## NbFe2NiO6 [R3, No. 146]
DFT (r2SCAN) results
density ρ: 5.68 g/cm3
E_coh per atom: 5.68 eV/atom

## FeBeF4 [I41/amd, No. 141]
r2SCAN+U results
density ρ: 3.74 g/cm3
energy above the lowest-energy combination of other phases: 38 meV per atom

## TmIr2PtB [P4/mmm]
DFT (PBE) results
density ρ: 16.65 g/cm3
density of states at the Fermi level: 0.07 per eV per atom

## Ta3LaBa3O12 [R3m, No. 160]
DFT (r2SCAN) results
density ρ: 8.08 g/cm3
energy above the lowest-energy combination of other phases: 42 meV per atom
E_coh per atom: 6.92 eV/atom

## monoclinic VAg3O4
DFT (r2SCAN) results
density ρ: 6.30 g/cm3
energy above the lowest-energy combination of other phases: -49 meV per atom
E_coh per atom: 4.34 eV/atom

## Hf4Ta5C5N4 [I4/mmm]
DFT (r2SCAN) results
density ρ: 14.08 g/cm3
E_coh per atom: 8.00 eV/atom
density of states at the Fermi level: 0.22 per eV per atom

## GdSr2NaTe4 [I4/mmm, No. 139]
DFT (r2SCAN) results
density ρ: 5.12 g/cm3
energy above the lowest-energy combination of other phases: 40 meV per atom
E_coh per atom: 3.98 eV/atom

## SnNiMn [F-43m, No. 216]
r2SCAN+rVV10 results
density ρ: 7.62 g/cm3
E_coh per atom: 4.16 eV/atom
density of states at the Fermi level: 0.586 per eV per atom